PET-OMat-S (machine-learned potential) gives ZnMnNiO4 (Imma) a K0 of 155 GPa. DFT-r2SCAN predicts that ThSbTe (P4/nmm) has a K0 of 73 GPa. DFT-r2SCAN gives Ga3PAsSb (P3m1) a K0 of 67 GPa. SevenNet-0 (machine-learned potential) gives LaBiAl2O6 (P4/mmm) a K0 of 198 GPa. PET-OMat-S (machine-learned potential) predicts that InVC2 (R3m) has a K0 of 133 GPa. DFT-PBEsol gives chalcopyrite CuGaTe2 a K0 of 57 GPa. When it is measured, the bulk modulus is 44 GPa (chalcopyrite). DFT-r2SCAN predicts that YSc2InN4 (P2/m) has a K0 of 191 GPa. PBE+rVV10L predicts that face-centered cubic Ni has a K0 of 206 GPa. Experiment gives it a bulk modulus of 183 GPa (fcc, polycrystal). SevenNet-l3i5 (machine-learned potential) predicts that Ca2CuFeO4 (P4/mmm) has a K0 of 114 GPa. MACE-MPA-0 (machine-learned potential) predicts that ordered Cd0.4Zn0.6Se0.6Te0.4 (R3m) has a K0 of 43 GPa. PET-OMat-S (machine-learned potential) gives NaNbSe2 (P63/mmc) a K0 of 66 GPa. PET-OMat-S (machine-learned potential) predicts that In2CoNiBi2 (R3m) has a K0 of 69 GPa. SevenNet-0 (machine-learned potential) gives NaSc2AuO4 (C2/m) a K0 of 116 GPa. DFT-PBE predicts that marcasite-type RuSb2 has a K0 of 116 GPa. GFN1-xTB (tight binding) gives InGaAlAs3 (Cm) a K0 of 60 GPa. GFN1-xTB (tight binding) gives zinc-blende Sn0.5Ge0.5 a K0 of 65 GPa. DFT-PBEsol gives AlTaC2 (P4/mmm) a K0 of 272 GPa. PET-OMAD-S (machine-learned potential) predicts that gamma-TiAl (P4/mmm) has a K0 of 107 GPa. Measurements on TiAl (γ, P4/mmm) find a bulk modulus of 111 GPa. MACE-MPA-0 (machine-learned potential) gives cubic BaZrO3 (P4mm symmetry prior to optimization) a K0 of 150 GPa. PET-OMat-S (machine-learned potential) predicts that ordered Ga0.5Al0.5P (R3m) has a K0 of 78 GPa. optB88-vdW gives simple cubic Sb a K0 of 48 GPa. When Sb (R-3m) is measured, the bulk modulus is 38.3 GPa (298 K). MACE-MPA-0 (machine-learned potential) predicts that MgTaReZn (F-43m) has a K0 of 162 GPa. PET-OMat-S (machine-learned potential) predicts that Pb2FeNbO6 (Pmm2) has a K0 of 55 GPa. SevenNet-l3i5 (machine-learned potential) predicts that HfNbVSi6 (P2) has a K0 of 170 GPa. DFT (LDA) predicts that matlockite (PbFCl) has a K0 of 68 GPa. DFT (LDA) predicts that rock-salt PbTe has a K0 of 49 GPa. Measurements on PbTe (Fm-3m) find a bulk modulus of 39 GPa (cubic, 298 K). PET-MAD-S 1.6 (machine-learned potential) gives InBAsSb (R3m) a K0 of 66 GPa. DFT-PBE predicts that fcc Al (face-centered cubic starting structure) has a K0 of 79 GPa. In experiments on it, the bulk modulus is 75.2 GPa (isothermal). DFT-r2SCAN predicts that In2SbAs (P-4m2) has a K0 of 49 GPa. PET-OMat-S (machine-learned potential) predicts that AgCuRu (P3m1) has a K0 of 162 GPa. DFT-PBEsol predicts that Sc5AlN6 (R32) has a K0 of 174 GPa. DFT-PBE predicts that Ca3ZnO4 (R-3m) has a K0 of 116 GPa.